Calculated properties

Crystal & System & Theory & Remark & Segregation energy relative to the same defect in bulk MoSi$_2$ (negative = favourable) [eV] \\
\hline
diffusion of the Si self-interstitial along the coincidence interface of tetragonal MoSi2(110) with bcc Ta(110) & matched at 3:7 surface cells, rotated by 24.7°, Ta strained by 1.4% and -3.1% & r2SCAN meta-GGA & this method missed its lab check; an idealized interface & -3.20 \\
diffusion of the Si self-interstitial along the (112)[1-10] symmetric tilt grain boundary in C11b MoSi2 & - & DFT (PBEsol) & not checked against measurements & -4.10 \\